Ca2Pd2Cu (space group Immm), (100) surface, 6.4 Å film | HISS | density of states within about 0.2 eV of the Fermi energy 0.344 states/eV per atom
Mo$_2$WNb (space group #216) | r2SCAN+SOC | density of states within about 0.2 eV of the Fermi energy 0.419 states/eV per atom | average v$_F$ 7.292 10⁵ m/s
RuLaGe$_3$ (space group #107), (100) facet, 4.4 Å thick film | BLYP | density of states within about 0.2 eV of the Fermi energy 0.564 states/eV per atom
Ta7Mo (space group I4/mmm), (100) surface, 6.9 Å film | r2SCAN+rVV10 (remark: doubtful) | density of states within about 0.2 eV of the Fermi energy 1.131 states/eV per atom
Ni$_3$Pd$_2$GeSi$_3$ (space group #38), (010) facet, 5.4 Å thick film | HSE06 | density of states within about 0.2 eV of the Fermi energy 0.439 states/eV per atom
AlIn$_3$Pd$_4$ (space group #123), (110) facet, 11.1 Å thick film | r2SCAN+SOC | density of states within about 0.2 eV of the Fermi energy 0.364 states/eV per atom
V$_2$NbC$_2$ (space group #166), (11$\bar{2}$0) facet, 10.5 Å thick film | HSE06 | density of states within about 0.2 eV of the Fermi energy 0.392 states/eV per atom
Al$_3$Ag$_7$ (space group #25) | vdW-DF3-opt2 (remark: doubtful) | density of states within about 0.2 eV of the Fermi energy 0.279 states/eV per atom
Zr4TaS10 (space group C2/m), sheet, 1 layer | HSE06+D3(BJ) | density of states within about 0.2 eV of the Fermi energy 0.198 states/eV per atom
Al$_5$NiPt$_2$Ru$_2$ (space group #123) | HSE06 (remark: doubtful) | density of states within about 0.2 eV of the Fermi energy 0.226 states/eV per atom
AlIr$_2$NbCa (space group #119), (100) facet, 6.2 Å thick film | SG4 | density of states within about 0.2 eV of the Fermi energy 0.730 states/eV per atom
TaZr$_2$Se$_6$ (space group #12) | LDA | density of states within about 0.2 eV of the Fermi energy 0.349 states/eV per atom
ZnTi$_8$ (space group #139) | PBEsol | density of states within about 0.2 eV of the Fermi energy 1.283 states/eV per atom
Pt$_2$Rh, (001) film, around 12 angstroms thick, outermost platinum swapped out for iridium | PBEsol | density of states within about 0.2 eV of the Fermi energy 1.830 states/eV per atom
RuCaB (space group #129), (100) facet, 9.9 Å thick film | r2SCAN+SOC | density of states within about 0.2 eV of the Fermi energy 0.526 states/eV per atom
Co3Pt4Cu (space group P4/mmm), (110) surface, 9.5 Å film | HISS (remark: doubtful: the cells may be in different spin or electronic states, so their differences needn't come from the stated change) | density of states within about 0.2 eV of the Fermi energy 0.238 states/eV per atom | spin polarization near the Fermi level -14.55 % | maximum local spin moment 2.626 μ_B